Simulation summary

When an O vacancy near the interface of amorphous Al₂O₃ on the (001) surface of bixbyite In₂O₃ (4.7 Å into the bixbyite In2O3 from interface 1, total charge +2, reaction: H in the O vacancy + H on a nearby anion → the vacancy + H2) is calculated with HSE (remark: one path at one site in one model; the H2 is bound to the site; not checked against measurements), the energy barrier from the initial state to the transition state is 0.98 eV, the E_TS − E_FS is 0.03 eV and the reaction energy (negative = exothermic) is 0.95 eV.

We ran r²SCAN on a Si dangling bond (backed by three Si) near the interface of Al2O3 on Si(001) (0.9 Å into the Si from interface 1, the upper (001) face of Si against Al2O3, total charge 0, reaction: Si-H → H in one of that atom's back bonds) (remark: one path at one site in one model; the same calculation in HSE06 missed its lab check) and found that its energy barrier from the initial state to the transition state is 1.66 eV, its E_TS − E_FS is 0.71 eV and its reaction energy (negative = exothermic) is 0.95 eV.

We ran HISS on a Si dangling bond (backed by three Si, a centre of the Pb family) near the interface of interface between Si₄O₅N₂ and Si(001) (0.9 Å into the Si from interface 1, total charge +1, reaction: among the atoms of Si-H + H in a bond of the channel, a step that breaks Si-H and Si-H and forms Si-Si and H-H) (remark: one path at one site in one model; a more direct path may be much lower; the H2 is bound to the site; the same calculation in HSE06 missed its lab check) and found that its energy barrier from the initial state to the transition state is 1.20 eV.

When a twofold-coordinated N with a dangling bond (bonded to two Si) near Si₃N₄/Al₀.₂₅Ga₀.₇₅N interfaces on polar Al₀.₂₅Ga₀.₇₅N faces (4.8 Å into the amorphous Si3N4 from interface 2, the N face, (000-1), of Al0.25Ga0.75N against Si3N4, total charge 0, reaction: N• + H2 → N-H + H) is calculated with HSE (remark: one path at one site in one model; not checked against measurements), the energy barrier from the initial state to the transition state is 0.07 eV, the E_TS − E_FS is 0.52 eV and the reaction energy (negative = exothermic) is -0.44 eV.

When regular In-O bond near the a-Al₂O₃/a-InGaZnO₄ interface (3.3 Å into the amorphous InGaZnO4 from interface 2, total charge 0, reaction: In-O + H2 → In-H + H-O) is calculated with RPBE (remark: one path at one site in one model; may include a change elsewhere in the stack; not checked against measurements), the energy barrier from the initial state to the transition state is 1.01 eV.

When near-interfacial V_O in an amorphous Al₂O₃/InGaZn₄O₇ bilayer, both layers amorphous (0.1 Å into the amorphous Al2O3 from interface 1, total charge +1, reaction: H in the O vacancy → the vacancy + H on a nearby anion) is calculated with HISS (remark: one path at one site in one model; not checked against measurements), the energy barrier from the initial state to the transition state is 1.75 eV, the E_TS − E_FS is 1.08 eV and the reaction energy (negative = exothermic) is 0.67 eV.

We ran HSE on oxygen vacancy near the a-SiO₂/a-InGaZnO₄ interface (model 2) (1.8 Å into the amorphous SiO2 from interface 1, total charge 0, reaction: Si-Si + HF → Si-F + H-Si) (remark: one path at one site in one model; may include a change elsewhere in the stack; the reactants have a lower arrangement; not checked against measurements) and found that its energy barrier from the initial state to the transition state is 1.05 eV and its reaction energy (negative = exothermic) is -2.74 eV.

When a Si dangling bond (backed by three Si, a centre of the Pb family) near the interface of SiO₂ layer on Si₀.₇₅Ge₀.₂₅(110) strained to match silicon in-plane (0.7 Å into the Si0.75Ge0.25 from interface 2, total charge 0, reaction: Si• + H2 → Si-H + H) is calculated with r2SCAN+rVV10 (remark: one path at one site in one model; the released atom ends up bonded, not free; the same calculation in HSE06 missed its lab check), the energy barrier from the initial state to the transition state is 1.01 eV, the E_TS − E_FS is 0.60 eV and the reaction energy (negative = exothermic) is 0.41 eV.

We ran HSE on near-interfacial V_O in an amorphous HfO₂/SiO₂ bilayer, both layers amorphous (2.0 Å into the amorphous HfO2 from interface 1, total charge 0, reaction: among the atoms of the O vacancy + H2, a step that breaks Hf-H, Hf-O, Hf-H, Hf-O, Hf-O and Hf-H and forms Hf-O, Hf-H, Hf-O, Hf-O, Hf-O, Hf-O, Hf-H, Hf-H and O-Si) (remark: one path at one site in one model; a more direct path may be much lower; may include a change elsewhere in the stack; the start differs between HSE06 and r2SCAN; not checked against measurements) and found that its energy barrier from the initial state to the transition state is 0.29 eV.

When a Si DB (back bonds: 2 Ge, 1 O) near the HfO₂/SiO₂/Si₀.₇₅Ge₀.₂₅(001) interface (Si₀.₇₅Ge₀.₂₅ pseudomorphic to Si) (0.4 Å into the Si0.75Ge0.25 from interface 4, the lower (001) face of Si0.75Ge0.25 against SiO2, total charge 0, reaction: Si• + H2O → Si-OH + H) is calculated with r2SCAN+rVV10 (remark: one path at one site in one model; the released atom ends up bonded, not free; not checked against measurements), the energy barrier from the initial state to the transition state is 1.78 eV.

We ran r²SCAN on N vacancy close to the GaN(0001)/Al₂O₃ interface (0.9 Å into the GaN from interface 2, the N face, (000-1), of GaN against Al2O3, total charge +2, reaction: H in the N vacancy → the vacancy + H on a nearby anion) (remark: one path at one site in one model; not checked against measurements) and found that its energy barrier from the initial state to the transition state is 2.00 eV.

When a C dangling bond (backed by three Si) near the interface of SiO2 on the polar faces of 4H-SiC (model 4) (0.8 Å into the 4H-SiC from interface 2, the C face, (000-1), of 4H-SiC against SiO2, total charge 0, reaction: C• + H2 → C-H + H) is calculated with LC-ωPBE (remark: one path at one site in one model; the same calculation in HSE06 missed its lab check), the energy barrier from the initial state to the transition state is 0.16 eV.

We ran HSE06+D3(BJ) on an O vacancy near the interface of amorphous HfO₂ on monolayer WS₂ (6.1 Å into the amorphous HfO2 from interface 1, total charge +1, reaction: H in the O vacancy → the vacancy + H on a nearby anion) (remark: one path at one site in one model; not checked against measurements) and found that its energy barrier from the initial state to the transition state is 2.80 eV, its E_TS − E_FS is 0.29 eV and its reaction energy (negative = exothermic) is 2.51 eV.

When a Ge dangling bond (backed by two O and one Ge) near the interface of GeO2 on Ge(001) (model 2) (1.1 Å into the amorphous GeO2 from interface 1, total charge 0, reaction: Ge• + H2O → Ge-OH + H) is calculated with HISS (remark: one path at one site in one model; the released atom ends up bonded, not free; an end point may not be fully relaxed; may include a change elsewhere in the stack; more than one step, with one saddle converged; the path dips below its start; not checked against measurements), the energy barrier from the initial state to the transition state is 1.34 eV.

When a Si dangling bond (backed by two Si and one O) near the interface of SiO2 on Si(001) (model 3) (0.7 Å into the Si from interface 2, total charge +1, reaction: Si-H + H on an anion → bare Si + H2) is calculated with HSE (remark: one path at one site in one model; the H2 is bound to the site; this method missed its lab check), the energy barrier from the initial state to the transition state is 0.21 eV, the E_TS − E_FS is 0.06 eV and the reaction energy (negative = exothermic) is 0.15 eV.

When a Ge dangling bond (backed by two Ge and one O) near the interface of Al2O3 on Ge(001) (0.9 Å into the Ge from interface 1, the upper (001) face of Ge against Al2O3, total charge +1, reaction: Ge-H + H on an anion → bare Ge + H2) is calculated with HISS (remark: one path at one site in one model; the bonds that change differ from those named; not checked against measurements), the energy barrier from the initial state to the transition state is 2.09 eV.

We ran HISS on regular O atom near the a-HfO₂/a-In₃GaZn₂O₈ interface (0.1 Å into the amorphous HfO2 from interface 2, total charge +1, reaction: O-H → H on another O, sought towards the channel's middle) (remark: one path at one site in one model; an end point may not be fully relaxed; may include a change elsewhere in the stack; not checked against measurements) and found that its energy barrier from the initial state to the transition state is 0.24 eV, its E_TS − E_FS is 0.88 eV and its reaction energy (negative = exothermic) is -0.64 eV.

When a Si dangling bond (backed by three Si) near the interface of Si2N2O on Si(001) (1.0 Å into the Si from interface 2, total charge 0, reaction: Si-H + H′2 → Si-H′ + HH′) is calculated with HSE (remark: one path at one site in one model; this method missed its lab check), the energy barrier from the initial state to the transition state is 1.89 eV, the E_TS − E_FS is 1.89 eV and the reaction energy (negative = exothermic) is 0.00 eV.

We ran HSE on a Ga DB (As_2O back-bonded) near Al₂O₃/GaAs(001) with Ga termination (0.8 Å into the GaAs from interface 1, the upper cation-terminated (001) face of GaAs against Al2O3, total charge 0, reaction: Ga• + HF → Ga-F + H) (remark: one path at one site in one model; the released atom ends up bonded, not free; an end point may not be fully relaxed; not checked against measurements) and found that its energy barrier from the initial state to the transition state is 0.05 eV, its E_TS − E_FS is 1.00 eV and its reaction energy (negative = exothermic) is -0.95 eV.

We ran r²SCAN on a Si dangling bond with three Si back-bonds in the near-interface region of Si(001) covered by HfSiO₄ (0.5 Å into the Si from interface 2, the lower (001) face of Si against HfSiO4, total charge +1, reaction: Si-H + H in a bond of the channel → bare Si + H2) (remark: one path at one site in one model; the H2 is bound to the site; the same calculation in HSE06 missed its lab check) and found that its energy barrier from the initial state to the transition state is 0.73 eV, its E_TS − E_FS is 0.51 eV and its reaction energy (negative = exothermic) is 0.22 eV.

We ran HISS on a regular Al-O bond near the interface of Al2O3 on As-terminated In0.5Ga0.5As(001) (1.0 Å into the amorphous Al2O3 from interface 1, the upper As-terminated (001) face of In0.5Ga0.5As against Al2O3, total charge 0, reaction: Al-O + HF → Al-F + H-O) (remark: one path at one site in one model; the bonds that change differ from those named; not checked against measurements) and found that its energy barrier from the initial state to the transition state is 1.16 eV, its E_TS − E_FS is 0.85 eV and its reaction energy (negative = exothermic) is 0.31 eV.

When regular Hf-O bond near the a-HfO₂/a-Al₂O₃ interface (1.3 Å into the amorphous HfO2 from interface 1, total charge 0, reaction: Hf-O + H2 → Hf-H + H-O) is calculated with r2SCAN+rVV10 (remark: one path at one site in one model; the bonds that change differ from those named; not checked against measurements), the energy barrier from the initial state to the transition state is 0.12 eV, the E_TS − E_FS is 0.76 eV and the reaction energy (negative = exothermic) is -0.64 eV.

When an O vacancy in the near-interface region of SiO₂ on polar-face GaN (3.0 Å into the amorphous SiO2 from interface 1, the Ga face, (0001), of GaN against SiO2, total charge 0, reaction: Si-Si + H2 → Si-H + H-Si) is calculated with r2SCAN+rVV10 (remark: one path at one site in one model; may include a change elsewhere in the stack; not checked against measurements), the energy barrier from the initial state to the transition state is 2.52 eV, the E_TS − E_FS is 2.60 eV and the reaction energy (negative = exothermic) is -0.08 eV.

When near-interfacial V_O in an amorphous HfO₂/InGaZn₄O₇ bilayer, both layers amorphous (6.7 Å into the amorphous InGaZn4O7 from interface 1, total charge +1, reaction: H in the O vacancy → the vacancy + H on a nearby anion) is calculated with HISS (remark: one path at one site in one model; not checked against measurements), the energy barrier from the initial state to the transition state is 1.26 eV.

We ran HISS on a twofold-coordinated N with a dangling bond (bonded to two Si) near Si₃N₄/GaN interfaces on polar GaN faces (5.2 Å into the amorphous Si3N4 from interface 1, the Ga face, (0001), of GaN against Si3N4, total charge 0, reaction: N• + H2 → N-H + H) (remark: one path at one site in one model; not checked against measurements) and found that its energy barrier from the initial state to the transition state is 0.75 eV, its E_TS − E_FS is 0.96 eV and its reaction energy (negative = exothermic) is -0.21 eV.

We ran RPBE on near-interfacial V_O in an amorphous Al₂O₃/InGa₃Zn₂O₈ bilayer, both layers amorphous (1.3 Å into the amorphous Al2O3 from interface 2, total charge 0, reaction: the O vacancy + H2 → 2 H on its cations) (remark: one path at one site in one model; not checked against measurements) and found that its energy barrier from the initial state to the transition state is 0.25 eV, its E_TS − E_FS is 1.24 eV and its reaction energy (negative = exothermic) is -0.99 eV.

When near-interfacial V_O in an amorphous HfO₂/InGaZnO₄ bilayer, both layers amorphous (1.0 Å into the amorphous InGaZnO4 from interface 1, total charge 0, reaction: the O vacancy + H2 → 2 H on its cations) is calculated with RPBE (remark: one path at one site in one model; an end point may not be fully relaxed; not checked against measurements), the energy barrier from the initial state to the transition state is 1.06 eV, the E_TS − E_FS is 0.37 eV and the reaction energy (negative = exothermic) is 0.69 eV.

When near-interfacial V_O in an amorphous Al₂O₃/In₃GaZn₂O₈ bilayer, both layers amorphous (2.2 Å into the amorphous Al2O3 from interface 1, total charge +2, reaction: H in the O vacancy + H on a nearby anion → the vacancy + H2) is calculated with HSE (remark: one path at one site in one model; the reactants have a lower arrangement; not checked against measurements), the energy barrier from the initial state to the transition state is 0.93 eV and the reaction energy (negative = exothermic) is 0.74 eV.

We ran LC-ωPBE on an N dangling bond (backed by three Ga) near the interface of Al2SiO5 on GaN(0001) (1.0 Å into the GaN from interface 2, the N face, (000-1), of GaN against Al2SiO5, total charge 0, reaction: N• + H2 → N-H + H) (remark: one path at one site in one model; not checked against measurements) and found that its energy barrier from the initial state to the transition state is 0.33 eV, its E_TS − E_FS is 0.85 eV and its reaction energy (negative = exothermic) is -0.52 eV.

When Ge dangling-bond defect of the Ge_2O≡Ge type near the interface of SiO₂ on Ge(001) (0.6 Å into the Ge from interface 1, total charge 0, reaction: Ge• + H2 → Ge-H + H) is calculated with r2SCAN+rVV10 (remark: one path at one site in one model; the released atom ends up bonded, not free; not checked against measurements), the energy barrier from the initial state to the transition state is 0.83 eV.

We ran r²SCAN on an O vacancy near the interface of amorphous La2O3 on amorphous SiO2 (1.8 Å into the amorphous La2O3 from interface 1, total charge +2, reaction: H in the O vacancy + H on a nearby anion → the vacancy + H2) (remark: one path at one site in one model; not checked against measurements) and found that its energy barrier from the initial state to the transition state is 0.52 eV, its E_TS − E_FS is 0.16 eV and its reaction energy (negative = exothermic) is 0.36 eV.